Calculated properties

Task: estimate the OFR2 result for MnCoPtAl in #216 (+1% biaxial strain in the (110) plane).
Answer: DOS within ~0.2 eV of E_F 0.212 states/eV per atom, mean carrier speed at the Fermi energy 7.572 10⁵ m/s, spin polarization near E_F 97.16 % and largest local magnetic moment (spin contribution) 3.466 μB

Task: estimate the r²SCAN result for GaAlAs2 in P3m1 (on the lattice of GaAlP2).
Answer: conduction-band effective mass 0.28 m0

Q: What does SevenNet-0 (machine-learned potential) give for Cu2MnGeS4 in #121 (+2% biaxial strain in the (001) plane, other dimensions held)?
A: The strain energy per atom is 6.934 meV/atom and the half-trace of the in-plane stress tensor (compression negative) is 2.792 GPa.

Task: estimate the r²SCAN result for VCoGe2 in #129 (+0.5% biaxial strain in the (001) plane).
Answer: mean atomic volume 14 Å3/atom

Q: What does MS1 give for Nb2MnFeIr2Al2 in P-4m2?
A: The mean atomic volume is 14 Å3/atom.

Q: What does r²SCAN give for Ba2RhPdSn4 in #38 (+3% biaxial strain in the (100) plane, other dimensions held) (remark: doubtful: the k-mesh, or the interpolation on it, may be too coarse)?
A: The DOS within ~0.2 eV of E_F is 0.476 states/eV per atom.

Q: What does DFT-LDA give for Nb3ZnIn2 in #123?
A: The DOS within ~0.2 eV of E_F is 0.458 states/eV per atom.

Q: What does SevenNet-0 (machine-learned potential) give for K2NaYCl6 in #148 (-1.5% biaxial strain in the (0001) plane)?
A: The mean atomic volume is 30 Å3/atom.